HSE06 run on Pb3ZrTi2O9 (space group Pm) finished: calculated max. energy gap near EF = 3.301 eV, calculated E_LUMO − E_HOMO = 3.301 eV
LDA run on Bi2V3 (space group #166) finished: volume per atom = 18 Å3/atom
r²SCAN run on NbTiGe4(110) surface (space group #22), 8.6-Å-thick slab finished: surface energy per unit area = 1.8 J/m2
rSCAN run on dhcp Al(0001) surface (space group #194), 11.6-Å-thick slab finished: calculated band-gap energy = 0.0 eV; vs measured: bulk Al (Fm-3m): band gap = 0 eV (a metal, no gap)
GGA-PBEsol run on GeSiO4(100) surface (space group #65), 12.1-Å-thick slab finished: average distance from each atom to its closest neighbor = 1.771 angstrom, separation of the film's two opposite outermost atomic planes = 11.75 angstrom, shortest interatomic distance = 1.688 angstrom
GGA-PBE run on Ga3Al2Sb5 (space group Imm2), (100) surface, 8.7 Å film finished: calculated smallest direct gap = 0.673 eV; vs measured: Al0.4Ga0.6Sb (alloy, F-43m): band gap = 1.16 eV (300 K, cast ingot, p-type 8.6e17 to 2.8e18 cm-3, optical)
PBE0@PBE run on CdI2-type HfS2, two-dimensional structure, 5 ML finished: calculated smallest direct gap = 3.519 eV
r²SCAN run on CuS2 (space group #205), selenium substitutional on sulfur, 1 in every 16 substituted finished: DOS near EF (about ±0.4 eV) = 0.477 states/eV per atom
GGA-PBE run on δ′-NbN(10-10) surface, 10.3-Å-thick slab finished: surface energy per unit area = 2.2 J/m2
GGA-PBEsol run on hexagonal close-packed Lu(0001) surface, 10.9-Å-thick slab finished: DOS near EF (about ±0.2 eV) = 2.285 states/eV per atom
LDA run on NbAs2(100) surface (space group #12), 12.3-Å-thick slab (remark: doubtful: it includes the strain energy of another functional's geometry) finished: surface energy per unit area = 1.7 J/m2
GGA-PBEsol run on WNbSe2Te2 (space group #156), neutral niobium on the tungsten site, 24-atom host supercell, chemical potentials taken from the elemental phases (remark: doubtful: it includes the strain energy of another functional's geometry) finished: formation energy = -1.2 eV
PBE+D3 run on CuPt-ordered GaInAs2(11-20) surface, 8.4-Å-thick slab finished: conduction band minimum below the vacuum level = 4.0 eV
MACE-MPA-0 (machine-learned potential) run on ScY3O6 (space group #146), lanthanum substitutional on yttrium (site 3 of 3), 1 in every 9 substituted finished: energy of substitution = 0.2 eV
PET-MAD-S 1.6 (machine-learned potential) run on GeCSi6 (space group #146), gallium substitutional on germanium, 1 in every 4 substituted finished: energy of substitution = 0.0 eV
r²SCAN run on B2 LuAu (space group Pm-3m), (110) surface, 7.4 Å film finished: E_vac − EF = 3.5 eV